Computed values

crystal, symmetry, case, method, remark, magnetic moment [μ_B/atom]
C14 ZrMn2, P6_3/mmc, -, PBEsol, -, 0.32
MoCrSb4, P2, -2% biaxial strain in the (010) plane, PBE, -, 0.00
Mn3Pt, P-4m2, "-2.25% biaxial strain in the (001) plane, other dimensions held", PBEsol, -, 0.00
PtVSi, P6_3/mmc, -0.75% biaxial strain in the (0001) plane, rSCAN, -, 0.76
Ba2TiRuO6, P4/mmm, on the lattice of Sr2TiRuO6, r2SCAN+rVV10, doubtful, 0.20
MnSnN2, P3m1, -1.5% biaxial strain in the (0001) plane, LDA, -, 0.52
Cu6FeGeS8, F-43m, -, r2SCAN, -, 0.15
FeNi4S8, R-3m, -, PBE, doubtful, 0.16
MnFeNi6, P4/mmm, -, WC, -, 1.25
CrN, I4/mmm, +2.25% shear strain between [110] and [001], PBE, -, 0.00
Fe5Co2Ni3, P2/m, +2% uniaxial strain along [010], PBE, -, 1.77
MnAl, Pm-3m, -, LDA, -, 0.88